Compound  Space group  Case  Theory  Remark  Result
clean (100)-oriented TiN surface  -  Si atom (in Cl3Si; bonded to 3 Cl, and to Ti of the surface) of reacted SiCl4 (split into Cl3Si (on Ti) and Cl (on Ti)), coverage = 0.86/nm2  r²SCAN on r²SCAN+rVV10 geometries  other products may be lower  Bader charge of Si (ground state) 1.58 e; Bader charge of Si (with the core hole, counting its charge) 1.08 e; adsorbate's gain of Bader electrons with the core hole (which overstates the charge transfer) 0.78
sinoite (Si2N2O)  -  Vac_N, μ_tot(q = 0) = 1 μB, μ_tot(q = -1) = 0 μB  HISS  the same atoms are lower as another defect; such values missed their lab check  vertical emission energy if radiative (electron capture at charge 0) 1.81 eV; vertical photoionization energy (electron release from charge -1) 4.55 eV; vertical emission energy if radiative (hole capture at charge -1) 2.88 eV; vertical photoionization energy (hole release from charge 0) 5.62 eV
Si0.5Ge0.5(100)-(2×1) with its dimer atoms each bearing one Cl  -  removal of one surface atom as GeCl(g), 1.23 nm² slab cell  RPBE//r²SCAN+rVV10  not checked against measurements; an upper bound; one random arrangement of the alloy  removal energy (at the easiest site found, with any ligands taken from the surface) 3.73 eV
gaseous TiF2  -  name: titanium difluoride  r²SCAN-D4//ωB97X-D3(BJ)  not checked against measurements  adiabatic ionization energy 7.87 eV; vertical electron affinity 0.82 eV; adiabatic electron affinity 0.83 eV; anion vertical detachment energy 0.97 eV
gaseous Cr(CO)5(PMe3)  -  -  ωB97M-V//PBE0-D3(BJ)  -  ground-state spin multiplicity 1
TlCu2Se2  I4/mmm  r2SCAN structure  PBEsol + Boltzmann transport with a constant mean free path  the same calculation in r2SCAN missed its lab check; so anisotropic that a polycrystal's value can lie far from the mean  ordinary weak-field Hall coefficient at 295 K (negative if electron-like) (field along a) 2.00 ×10⁻¹⁰ m³/C; ordinary weak-field Hall coefficient at 295 K (negative if electron-like) (field along c) 3.62 ×10⁻¹⁰ m³/C; ordinary weak-field Hall coefficient at 295 K (negative if electron-like) (averaged over directions) 2.54 ×10⁻¹⁰ m³/C
an extra Ru atom in amorphous Si3N4  -  charge 0, mean over cells  PBEsol on r²SCAN geometries  not checked against measurements; a learned potential made the glass; the guest binds to a flaw of the glass in some cells; an electronic state is unsure  barrier to migrate 10 Å from its lowest site 3.65 eV
zinc-blende GaSb  -  P_Sb, charge state q = 0  PBEsol (partly with r²SCAN force constants) + T-matrix and Boltzmann transport  the same calculation in r2SCAN missed its lab check; the host's gap nearly or wholly closes in this functional  threshold defect concentration (lowering the lattice thermal conductivity at 300 K by 10%) 2.4e+19 cm⁻³; threshold defect concentration (lowering the lattice thermal conductivity at 300 K by 50%) 3.5e+20 cm⁻³
gaseous TaCl3(NH2)⁺  -  singlet, cation of: amidotrichlorotantalum  ωB97X-D3(BJ)  -  zero-point energy 0.795 eV; lowest harmonic wavenumber 51 cm-1; highest harmonic wavenumber 3596 cm-1
amorphous Ga2O3 (a-Ga2O3)  -  O atom (bonded to 3 Ga; 3.52 Å from the defect) at an O vacancy (charge +2; the missing O was bonded to 3 Ga; nearest metals Ga at 2.1 Å, Ga at 2.4 Å, Ga at 3.0 Å, Ga at 3.2 Å and Ga at 3.5 Å)  HSE06 on r²SCAN geometries  such values missed their lab check; a learned potential made the glass; the structure isn't a minimum in HSE06; includes a lasting rearrangement of the glass  quadrupole coupling C_Q of ¹⁷O 6.27 MHz
V_O defect in amorphous In-Ga oxide, In/Ga = 1/5  -  32 sites able to capture electrons sampled, EF − E_CBM = 0  r2SCAN  a learned potential made the glass; not checked against measurements  share of sites whose stable charge is +2 69 %; share of sites whose stable charge is 0 31 %
amorphous In-Ga-Zn oxide (In:Ga:Zn = 1:1:2)  -  O atom (neighbours Ga at 1.87 Å (which has 3 O), Zn at 1.97 Å (4 O), In at 2.16 Å (5 O), Zn at 2.32 Å (5 O); 3.04 Å from the defect) at an O vacancy (charge +1; the missing O was bonded to 2 Ga and 1 Zn; nearest metals Ga at 1.6 Å, Ga at 2.0 Å, Zn at 2.3 Å, Zn at 3.5 Å and Ga at 3.6 Å)  HSE06 on r²SCAN geometries  a learned potential made the glass; this form is never the stable one in HSE06  net s spin on the atom (in its PAW sphere) 0.005 electrons; net p spin on the atom (in its PAW sphere) 0.065 electrons
gaseous Rh(CO)2(NO)⁺  -  doublet, cation of: dicarbonyl(nitrosyl)rhodium  ωB97X-D3(BJ)  -  highest Hirshfeld spin population on one carbonyl ligand 0.04; Hirshfeld spin population on the nitrosyl ligand 0.79
first intermediate in the aqueous cleavage of the Ga-O bond of Ga(OH)2(H2O)-OIn(OH)2(H2O) (a cluster model of an oxide of In, Ga, Zn or Sn, such as IGZO or ITO) by HF2⁻  -  3 further explicit waters, etchant at 1 mol/L, a path on which the metal first binds the new group; at this point: with the bond whole and a new group other than water on the metal  B3LYP-D4/C-PCM  -  Ga-O distance (bond to the leaving group) 1.881 Å; Ga-F distance (new bond) 1.825 Å; angle between the new bond and the bond to the leaving group 107 degrees
ZnO (P63mc) with Ti on 6.25% of the Zn sites (2.6×10²¹ cm⁻³)  -  periodic array of neutral dopants, at the undoped r2SCAN lattice, no spin-orbit coupling  TASK on r²SCAN geometries  not checked against measurements; dopant states pin the Fermi level, so the carrier count is an estimate  mean energy of the lowest majority-spin Ti d level in the conduction band (above the valence band edge) 3.57 eV; bottom of the lowest majority-spin Ti d level in the conduction band (above the valence band edge) 3.41 eV; top of the lowest majority-spin Ti d level in the conduction band (above the valence band edge) 3.67 eV; filling of the lowest majority-spin Ti d level in the conduction band 55 %; share on Ti of the lowest majority-spin Ti d level in the conduction band 83 %
an isolated pair of neutral Mn atoms  -  lowest electronic state found, the interaction energy over the bare nuclei's repulsion  scalar-relativistic r²SCAN  not checked against measurements  screening function (0.2 Å apart) 0.255; screening function (0.25 Å apart) 0.193; screening function (0.3 Å apart) 0.148; screening function (0.35 Å apart) 0.117; screening function (0.4 Å apart) 0.0943; screening function (0.45 Å apart) 0.0768
Ti-doped t-Hf0.5Zr0.5O2 (P42/nmc, 6.25% Ti on cation sites)  -  epitaxially strained to the (111) plane of the polar phase at -1% biaxial strain, in its own lowest-energy orientation, single Hf15Zr15Ti2O64 SQS  PBEsol  not checked against measurements; the tetragonal cell is distorted, and is tetragonal only on average  mean optical permittivity 5.37
Li adatom on free-standing 1H-MoS2 monolayer with a MoS_3 vacancy cut from the upper face, one Mo removed with three of its S neighbours  -  as adsorbed, incident from above  r²SCAN+rVV10  -  Bader charge of Li 0.91 e; Hirshfeld moment of Li 0.01 μB; net spin moment 1 μB; shortest Li-S distance 2.38 Å; shortest Li-Mo distance 2.89 Å
gaseous c-Si6H12  -  name: cyclohexasilane  CCSD(T)//ωB97X-D3(BJ)  -  vertical ionization energy 9.54 eV; adiabatic ionization energy 8.85 eV; adiabatic electron affinity 0.15 eV
A-type La2O3  -  Sb_La, charge +2, on the O site with 4 La at 2.37 to 2.45 Å, atom: O with 1 Sb at 2.07 Å and 4 La at 2.63 to 2.92 Å, 2.1 Å from the defect  r2SCAN  -  Bader charge of O (ground state) -1.37 e; change in the Bader charge of O (from the perfect crystal) 0.07 e
diffusion of the Sc self-interstitial along the Σ11 (113)[1-10] symmetric tilt grain boundary in L12 Al3Sc  -  -  r2SCAN  not checked against measurements; a path might leave an antisite behind; may depend on the cell's width; the defect's lowest form includes an antisite, and might come apart  migration barrier in the easiest direction minus the bulk's 0.80 eV; migration barrier in the easiest direction minus the bulk's, plus the segregation energy -1.30 eV
WO(CH3)Cl3 adsorbed on the W(110) surface  -  -  rev-vdW-DF2  some starts fell apart, so it may be short-lived  shortest bond from adsorbate W to surface W 2.63 Å; shortest bond from adsorbate C to surface W 2.47 Å; shortest bond from adsorbate H to surface W 2.01 Å; shortest bond from adsorbate Cl to surface W 2.44 Å; shortest bond from adsorbate O to surface W 2.07 Å; W-C bond length within the adsorbate 2.19 Å
Pca2₁ ZrO2 with 6.25% La on cation sites, compensated by vacancies on 1.56% of O sites  -  single-domain (001) epitaxial film at +1% in-plane biaxial strain, single Zr30La2O63 SQS, 1 ∥ long axis, 3 ∥ polarization defined relative to the fluorite phase  r²SCAN+rVV10  not checked against measurements  elastic constant C11 291 GPa; elastic constant C22 343 GPa; elastic constant C33 337 GPa; elastic constant C23 111 GPa; elastic constant C13 89 GPa; elastic constant C12 104 GPa
CdSnO3  Pnma  -  LDA  a very soft mode makes the permittivity uncertain along one axis  static dielectric constant (at 0 K) 48